Simulation summary

## MnCr2Se4 (P-1), -3% biaxial strain in the (001) plane
DFT (PBEsol) results
maximum first-shell Mn–neighbour separation r_max: 2.584 Å
lattice strain perpendicular to the (001) planes: 2.618 %

## MnFe2 (Cmcm, #63), +2.4% biaxial strain in the (100) plane
r2SCAN meta-GGA results
maximum first-shell Mn–neighbour separation r_max: 2.496 Å
lattice strain perpendicular to the (100) planes: -1.535 %

## Cr2Mn (Cmcm), +1.6% biaxial strain in the (010) plane
r2SCAN meta-GGA results
maximum first-shell Mn–neighbour separation r_max: 2.853 Å
lattice strain perpendicular to the (010) planes: -1.341 %

## V2Mn3Al (Cmmm)
r2SCAN meta-GGA results
remark: doubtful
maximum first-shell Mn–neighbour separation r_max: 3.035 Å

## MnCo (Pmma, #51), at 8 GPa
r2SCAN meta-GGA results
maximum first-shell Mn–neighbour separation r_max: 2.441 Å
relative volume change: -2.423 %

## Mn5Si (Cmmm, #65), at 8 GPa
DFT (PBEsol) results
maximum first-shell Mn–neighbour separation r_max: 2.380 Å
relative volume change: -2.823 %

## Mn6GaSn2Si3 (Cmmm, #65), at 4 GPa
DFT (PBEsol) results
maximum first-shell Mn–neighbour separation r_max: 2.794 Å
relative volume change: -3.868 %

## MnO (Cmc2_1, #36), -2% biaxial strain in the (001) plane
HSE06 hybrid DFT results
maximum first-shell Mn–neighbour separation r_max: 2.039 Å
lattice strain perpendicular to the (001) planes: 2.145 %